{"formula": "Cr3 Pt5", "sg": "P4/mmm, no. 123", "xc": "LDA", "density of states within about 0.2 eV of the Fermi level [states/eV per atom]": 1.374, "spin polarisation near the Fermi level [%]": 8.82, "largest spin moment on one atom [μB]": 0.384}
{"formula": "copper fluorosilicate (CuSiF6)", "sg": "P-1, no. 2", "case": "keeping the CuGeF6 lattice", "xc": "r²SCAN", "largest spin moment on one atom [μB]": 0.825}